compound; symmetry; system; theory; remark; interstitial F–vacancy binding energy without zero-point correction (positive = attractive) [eV]; zero-point-corrected vacancy binding energy E_bind of interstitial F (ZPE from r2SCAN, positive when binding is favorable) [eV]
NbB2; P6/mmm, hexagonal; F at a vacancy trap on the B sublattice, F coordinated by 1 B; RPBE on rescaled r²SCAN geometries; "not checked against measurements; the real crystal is probably full of vacancies, unlike this ideal one"; 2.21; 2.22